r2SCAN gives Mg2GaVO6 (R3) a mean Bader basin volume (Mg) of 4.6 Å³, a mean Bader basin volume (Ga) of 7.9 Å³, a mean Bader basin volume (V) of 6.4 Å³ and a mean Bader basin volume (O) of 12.7 Å³. r2SCAN predicts that ScNbSb (I4/mmm, #139) has a mean Bader basin volume (Sc) of 12.3 Å³, a mean Bader basin volume (Nb) of 18.8 Å³ and a mean Bader basin volume (Sb) of 32.5 Å³. r²SCAN+rVV10 gives C6H8BKN4 (Cmc21, #36) a mean Bader basin volume (K) of 19.6 Å³, a mean Bader basin volume (B) of 2.4 Å³, a mean Bader basin volume (C) of 11.6 Å³, a mean Bader basin volume (N) of 12.9 Å³ and a mean Bader basin volume (H) of 7.7 Å³. r2SCAN predicts that NiPd5Al6 (Immm, #71) has a mean Bader basin volume (Ni) of 17.7 Å³, a mean Bader basin volume (Pd) of 21.7 Å³ and a mean Bader basin volume (Al) of 6.6 Å³. r²SCAN+U predicts that TlUCl6 (C2/m) has a mean Bader basin volume (Tl) of 33.8 Å³, a mean Bader basin volume (U) of 17.3 Å³ and a mean Bader basin volume (Cl) of 33.0 Å³. r2SCAN gives SmRu3B2 (P6/mmm) a mean Bader basin volume (Sm) of 16.3 Å³, a mean Bader basin volume (Ru) of 15.7 Å³ and a mean Bader basin volume (B) of 8.1 Å³. r²SCAN+U gives NaSrVF6 (P312, #149) a mean Bader basin volume (Na) of 7.7 Å³, a mean Bader basin volume (Sr) of 17.9 Å³, a mean Bader basin volume (V) of 7.7 Å³ and a mean Bader basin volume (F) of 16.5 Å³. r2SCAN gives LiSrAlF6 (P-31c, #163) a mean Bader basin volume (Li) of 2.9 Å³, a mean Bader basin volume (Sr) of 17.4 Å³, a mean Bader basin volume (Al) of 3.0 Å³ and a mean Bader basin volume (F) of 15.1 Å³. r2SCAN predicts that MgCu4ZnIn2 (P4/mmm) has a mean Bader basin volume (Mg) of 5.7 Å³, a mean Bader basin volume (Cu) of 15.8 Å³, a mean Bader basin volume (Zn) of 13.4 Å³ and a mean Bader basin volume (In) of 19.2 Å³. r2SCAN predicts that MnRhCuAu (I-4m2, #119) has a mean Bader basin volume (Mn) of 10.4 Å³, a mean Bader basin volume (Rh) of 16.7 Å³, a mean Bader basin volume (Cu) of 11.4 Å³ and a mean Bader basin volume (Au) of 18.6 Å³. r²SCAN+U predicts that NiNbO4 (I41md, #109) has a mean Bader basin volume (Ni) of 7.6 Å³, a mean Bader basin volume (Nb) of 8.9 Å³ and a mean Bader basin volume (O) of 12.0 Å³. r2SCAN gives MgPd4Sn5 (C2/m, #12) a mean Bader basin volume (Mg) of 6.2 Å³, a mean Bader basin volume (Pd) of 21.2 Å³ and a mean Bader basin volume (Sn) of 22.7 Å³. r²SCAN+U gives SrVO3 (Cmcm) a mean Bader basin volume (Sr) of 19.9 Å³, a mean Bader basin volume (V) of 8.0 Å³ and a mean Bader basin volume (O) of 18.6 Å³. r2SCAN gives Pd3In2 (P63/mmc, #194) a mean Bader basin volume (Pd) of 18.1 Å³ and a mean Bader basin volume (In) of 19.4 Å³. r²SCAN+rVV10 gives Na5EuTaAs4 (Cc) a mean Bader basin volume (Na) of 10.8 Å³, a mean Bader basin volume (Eu) of 22.1 Å³, a mean Bader basin volume (Ta) of 17.6 Å³ and a mean Bader basin volume (As) of 47.4 Å³. r2SCAN gives Hf2ON2 (P1) a mean Bader basin volume (Hf) of 10.7 Å³, a mean Bader basin volume (O) of 13.1 Å³ and a mean Bader basin volume (N) of 14.4 Å³. r2SCAN predicts that La6AgGa5 (Immm, #71) has a mean Bader basin volume (La) of 24.9 Å³, a mean Bader basin volume (Ag) of 28.5 Å³ and a mean Bader basin volume (Ga) of 29.6 Å³. r²SCAN+rVV10 predicts that Na2Ni2NpTe4 (C2/m) has a mean Bader basin volume (Na) of 10.5 Å³, a mean Bader basin volume (Ni) of 14.9 Å³, a mean Bader basin volume (Np) of 22.0 Å³ and a mean Bader basin volume (Te) of 41.2 Å³. r²SCAN+U gives SrBiMnFeO6 (R3, #146) a mean Bader basin volume (Sr) of 15.1 Å³, a mean Bader basin volume (Bi) of 17.0 Å³, a mean Bader basin volume (Mn) of 6.7 Å³, a mean Bader basin volume (Fe) of 7.3 Å³ and a mean Bader basin volume (O) of 11.8 Å³. r2SCAN predicts that K3Zn2O4 (C2/c, #15) has a mean Bader basin volume (K) of 18.8 Å³, a mean Bader basin volume (Zn) of 10.8 Å³ and a mean Bader basin volume (O) of 16.7 Å³. r2SCAN predicts that NaYbP2S6 (P-1, #2) has a mean Bader basin volume (Na) of 10.3 Å³, a mean Bader basin volume (Yb) of 15.0 Å³, a mean Bader basin volume (P) of 10.6 Å³ and a mean Bader basin volume (S) of 29.9 Å³. r²SCAN+rVV10 gives Cs3RuCl6 (C2/m, #12) a mean Bader basin volume (Cs) of 39.0 Å³, a mean Bader basin volume (Ru) of 13.4 Å³ and a mean Bader basin volume (Cl) of 32.5 Å³. r2SCAN predicts that SrScGa (P4/nmm, #129) has a mean Bader basin volume (Sr) of 31.0 Å³, a mean Bader basin volume (Sc) of 14.4 Å³ and a mean Bader basin volume (Ga) of 38.6 Å³. r2SCAN predicts that SrZnIn (P63/mmc, #194) has a mean Bader basin volume (Sr) of 20.7 Å³, a mean Bader basin volume (Zn) of 26.5 Å³ and a mean Bader basin volume (In) of 35.5 Å³. r²SCAN+U gives Ba2V5O8(PO4)4 (Cm, #8) a mean Bader basin volume (Ba) of 24.4 Å³, a mean Bader basin volume (V) of 7.3 Å³, a mean Bader basin volume (P) of 2.8 Å³ and a mean Bader basin volume (O) of 16.1 Å³. r2SCAN gives LaY2Cu6 (P6/mmm, #191) a mean Bader basin volume (La) of 21.5 Å³, a mean Bader basin volume (Y) of 16.1 Å³ and a mean Bader basin volume (Cu) of 19.5 Å³. r2SCAN gives Ni2AlSi3 (C2221, #20) a mean Bader basin volume (Ni) of 14.8 Å³, a mean Bader basin volume (Al) of 5.2 Å³ and a mean Bader basin volume (Si) of 14.2 Å³. r²SCAN+U predicts that MnNpBr5 (C2/c) has a mean Bader basin volume (Mn) of 15.4 Å³, a mean Bader basin volume (Np) of 22.4 Å³ and a mean Bader basin volume (Br) of 42.8 Å³. r2SCAN gives La2YB10O19 (C2, #5) a mean Bader basin volume (La) of 18.6 Å³, a mean Bader basin volume (Y) of 17.1 Å³, a mean Bader basin volume (B) of 1.4 Å³ and a mean Bader basin volume (O) of 14.0 Å³. r2SCAN gives MgAgIn14 (P4/mmm, #123) a mean Bader basin volume (Mg) of 8.6 Å³, a mean Bader basin volume (Ag) of 22.6 Å³ and a mean Bader basin volume (In) of 26.4 Å³. r2SCAN predicts that Zr2RhPt9 (P4/mmm, #123) has a mean Bader basin volume (Zr) of 11.3 Å³, a mean Bader basin volume (Rh) of 14.1 Å³ and a mean Bader basin volume (Pt) of 17.1 Å³. r2SCAN gives La2Pd2Sn (Immm, #71) a mean Bader basin volume (La) of 22.8 Å³, a mean Bader basin volume (Pd) of 23.6 Å³ and a mean Bader basin volume (Sn) of 29.6 Å³.